SrCd2PSb in P3m1 was studied in MACE-MPA-0 (machine-learned potential), where its volume equals 27.9 Å³/atom. Within DFT-PBEsol, 2H-AlP is found to have a volume of 20.5 Å³/atom. monoclinic ordered Hf0.5Zr0.5O2 in #11 was studied in DFT-PBEsol, where its volume equals 10.9 Å³/atom. Within MACE-MPA-0 (machine-learned potential), CsPbBrCl2 in P4/mmm is found to have a volume of 39.9 Å³/atom. AlNbO4 in I-4m2 was studied in MACE-MPA-0 (machine-learned potential), where its volume equals 12.0 Å³/atom. Within SevenNet-0 (machine-learned potential), TiNbCo6 in P4/mmm is found to have a volume of 11.9 Å³/atom. Within DFT-PBEsol, tetragonal MnFe2Co in #99 is found to have a volume of 10.9 Å³/atom. trigonal ordered In0.5Al0.5N in #156 was studied in DFT-PBE, where its volume equals 13.2 Å³/atom.